[hybrid DFT (HSE06)] SiO2 layer on the (001) surface of silicon, O atom (bonded to 2 Si at 1.59 to 1.65 Å with an angle of 168°; 3.1 Å from the defect's centre; 1.0 Å into the Si from the interface) at a Si dangling bond (backed by three Si, a model of the Pb1 centre) with added O (charge +1; 0.8 Å into the Si from the interface) in a stack (remark: one small model of the interface; the defect has rebonded away from its first site): intrinsic-atomic-orbital (IAO) charge of O (ground state) = -0.91 e
[hybrid DFT (HSE06)] amorphous Al2O3 on amorphous InGaZnO4, added O atom (bonded to 1 O at 1.30 Å and 1 Ga at 1.96 Å with an angle of 104°; 5.5 Å into the amorphous InGaZnO4 from the interface) at interstitial O (charge +1; spin moment 1 μB; 5.5 Å into the amorphous InGaZnO4 from the interface) in a stack (remark: one small model of the interface; includes a wider rearrangement of the stack): intrinsic-atomic-orbital (IAO) charge of O (ground state) = -0.20 e
[hybrid DFT (HSE06)] nitrided SiO2 on Si-lattice-matched strained Si0.75Ge0.25(110), O atom (bonded to 2 Si at 1.62 Å with an angle of 128°; 3.1 Å from the defect's centre; 2.1 Å into the amorphous SiO2 from the interface) at an N dangling bond (backed by two Si) with O in place of the N (charge 0; 0.1 Å into the amorphous SiO2 from the interface) in a stack (remark: one small model of the interface): intrinsic-atomic-orbital (IAO) charge of O (ground state) = -0.92 e
[hybrid DFT (HSE06)] nitrided SiO2 film on the polar 4H-SiC surfaces, O atom (bonded to 3 Si at 1.75 to 1.76 Å; 4.2 Å from the defect's centre; 3.1 Å into the amorphous SiO2 from the interface at the Si face (0001) of 4H-SiC) at an O vacancy (charge +2; 5.4 Å into the amorphous SiO2 from the interface at the C face (000-1) of 4H-SiC) in a stack (remark: one small model of the interface; not converged with the cell's size): intrinsic-atomic-orbital (IAO) charge of O (ground state) = -0.87 e